With r2SCAN meta-GGA, we obtain for substitutional rhenium on the aluminum site in rhombohedral LaAlO₃ [R-3c] a QTAIM charge of the Re atom with the defect in the +4 charge state of 3.06 e, a QTAIM charge of the Re atom with the defect in the +3 charge state of 2.82 e, a QTAIM charge of the Re atom with the defect in the +2 charge state of 2.54 e, a QTAIM charge of the Re atom with the defect in the +1 charge state of 2.22 e, a QTAIM charge of the Re atom with the defect in the 0 charge state of 1.84 e and a QTAIM charge of the Re atom with the defect in the -1 charge state of 1.47 e.
With r2SCAN meta-GGA, we obtain for Re on Ti's site in rutile TiO2 [P42/mnm] a QTAIM charge of the Re atom with the defect in the +3 charge state of 3.16 e, a QTAIM charge of the Re atom with the defect in the +2 charge state of 2.91 e, a QTAIM charge of the Re atom with the defect in the +1 charge state of 2.66 e, a QTAIM charge of the Re atom with the defect in the 0 charge state of 2.40 e, a QTAIM charge of the Re atom with the defect in the -1 charge state of 2.19 e and a QTAIM charge of the Re atom with the defect in the -3 charge state of 1.99 e.